When a Rh-on-Ge substitution in rutile germanium oxide (P4_2/mnm) (charge +1, spin 1, about D2h symmetry, nucleus: Ge with 6 O at 1.85 to 1.91 Å, 2.93 Å from the atom with the most spin, mean of 2 alike) is calculated with DD-PBE0 on HSE06 geometries, the ⁷³Ge quadrupolar coupling constant is 19.2 MHz and the integrated spin magnetization in the atom's Voronoi volume is -0.004 electrons.